With r²SCAN, we obtain for an O atom (bonded to 3 In and 1 Ga; 2.99 Å from the defect) at interstitial H (charge -1; as H on metal; nearest metals Ga at 1.6 Å, In at 2.3 Å, In at 2.9 Å, In at 3.5 Å and In at 3.6 Å) in amorphous In-Ga oxide (In:Ga = 2:1) (remark: not checked against measurements; a learned potential made the glass; usually not the lowest form at this charge; includes a lasting rearrangement of the glass; without the cell's charged background, about 0.2 eV higher per unit of positive charge; with the core hole its sign may differ) an initial-state ΔBE(O 1s) vs. the O mean in the defect-free film of 0.02 eV and a ΔEB(O 1s, initial state) with respect to the same site in the defect-free cell of 0.04 eV.
Calculations on an O atom (bonded to 2 Ga and 1 Zn; 3.99 Å from the defect) at interstitial H (charge -1; as a hydroxyl; nearest metals Zn at 2.4 Å, Zn at 2.6 Å, Ga at 2.7 Å, In at 2.7 Å and In at 3.0 Å) in In-Ga-Zn oxide (amorphous, 3:2:1 metal atomic ratio) with r²SCAN (remark: not checked against measurements; a learned potential made the glass; metals trap two of the electrons, and in HSE06 such forms are almost never as stable as charge +1; includes a lasting rearrangement of the glass; without the cell's charged background, about 0.2 eV higher per unit of positive charge; with the core hole its sign may differ) yield an initial-state ΔBE(O 1s) vs. the O mean in the defect-free film of 0.20 eV and a ΔEB(O 1s, initial state) with respect to the same site in the defect-free cell of -0.10 eV.
With r²SCAN, we obtain for an O atom (bonded to 2 Ga and 1 Zn; 3.36 Å from the defect) at interstitial H (charge -1; as a hydroxyl; nearest metals Ga at 2.4 Å, Ga at 2.6 Å, Ga at 2.7 Å, Zn at 3.0 Å and Ga at 3.2 Å) in amorphous Ga-Zn oxide (Ga:Zn = 5:1) (remark: not checked against measurements; a learned potential made the glass; metals trap two of the electrons; without the cell's charged background, about 0.2 eV higher per unit of positive charge; with the core hole its sign may differ) an initial-state ΔBE(O 1s) vs. the O mean in the defect-free film of -0.38 eV and a ΔEB(O 1s, initial state) with respect to the same site in the defect-free cell of 0.06 eV.